{"formula": "trigonal SnSb2", "sg": "P-3m1", "xc": "r²SCAN+rVV10", "mass density [g/cm3]": 6.80, "energy relative to competing phases [meV/atom]": 14, "atomization energy per atom [eV per atom]": 3.01, "N(E_F) [per eV per atom]": 0.23}
{"formula": "Ag12Ge6OS12", "sg": "P1", "xc": "DFT-r2SCAN", "K_0 [GPa]": 49}
{"formula": "LiAlC", "sg": "Fddd", "xc": "DFT-r2SCAN", "volume per atom [Å3/atom]": 10.3}
{"formula": "rhombohedral Sr3Au2", "sg": "R-3", "xc": "r²SCAN+rVV10", "magnetization M [Bohr magnetons per atom]": 0.00}
{"formula": "rhombohedral SrCaN", "sg": "R-3m", "case": "(0001) face", "xc": "r²SCAN+rVV10", "surface energy σ [J/m^2]": 0.50}
{"formula": "triclinic Sr3Lu(BO3)3", "sg": "P1", "xc": "DFT-HSE06", "volume per atom [Å3/atom]": 13.4}
{"formula": "tetragonal ordered Hg0.25Zn2.75GaS4Cl", "sg": "P-4", "case": "(001) face", "xc": "DD-RSH-CAM, as a correction to r²SCAN+rVV10", "DD-RSH-CAM ionization potential [eV]": 9.27, "electron affinity χ calculated with DD-RSH-CAM [eV]": 5.82}
{"formula": "ZrMo3N6", "sg": "P63/mcm", "xc": "DFT-r2SCAN", "volume per atom [Å3/atom]": 10.4}
{"formula": "cubic Ca2La2MgC9", "sg": "Pn-3m", "xc": "DFT-HSE06", "theoretical E_g [eV]": 1.43}
{"formula": "hexagonal Pd3Pt3SiSb2", "sg": "P-62m", "xc": "DFT-r2SCAN", "mass density [g/cm3]": 12.95, "atomization energy per atom [eV per atom]": 4.83, "N(E_F) [per eV per atom]": 0.456}
{"formula": "monoclinic Mg8Cd16Zn7PdO32", "sg": "C2/m", "xc": "r²SCANh", "theoretical E_g [eV]": 0.89}
{"formula": "tetragonal MnRuGa2", "sg": "I4/mmm", "xc": "DFT-r2SCAN", "volume per atom [Å3/atom]": 13.9}